Computed values

Compound & Space group & Theory & Result \\
\hline
CsAuZnSe$_2$ & Cmme & r2SCAN+D4 & formation energy from the elements -0.9 eV atom⁻¹ \\
NdNiAl2 & Cmcm & BEEF-vdW & net spin moment 0.9 μ_B/atom \\